DFT results

BaSnTe2 in P2_1/c | r²SCAN+rVV10 | effective mass of electrons along the ab-plane normal 0.19 m₀ | electron effective mass along a 0.45 m₀ | electron effective mass along b 2.7 m₀
SrAl2Si2O8 in C2/c | r2SCAN meta-GGA | me* at 26° from the (100) plane normal 0.46 m₀ | electron effective mass along b 0.48 m₀ | electron mass 26° off the c-axis 0.48 m₀
Cs3LaNp2Te6 in C2/m | r²SCAN+rVV10 | electron effective mass along b 0.47 m₀ | electron effective mass along a 0.56 m₀ | effective mass of electrons along the ab-plane normal 0.67 m₀
CrP2O7 in P2_1 | r²SCAN+U | electron effective mass at 8° from the a axis 1.9 m₀ | electron effective mass along b 10 m₀ | electron effective mass along a direction 8° from the reciprocal axis c* 32 m₀
C26H38Ge2N4 in P-1 | r²SCAN+rVV10 | conduction-band effective mass at 4° from [110] 1.0 m₀ | effective electron mass m*e (∥ [1−10]) 2.5 m₀
KMn6(P3O10)(P2O7)2 in P21/m | r²SCAN+U | me* at 8° from the (100) plane normal 0.48 m₀ | electron effective mass along b 0.49 m₀ | electron mass 8° off the c-axis 0.50 m₀
Ca2Bi2O5 in P21/c | r2SCAN meta-GGA | electron mass 3° off the c-axis 0.45 m₀ | electron effective mass along b 1.4 m₀ | me* at 3° from the (100) plane normal 19 m₀
C9H7Br2NO2 in Cc | r²SCAN+rVV10 | electron effective mass along b 2.2 m₀ | electron mass 16° off the c-axis 15 m₀ | me* at 16° from the (100) plane normal 40 m₀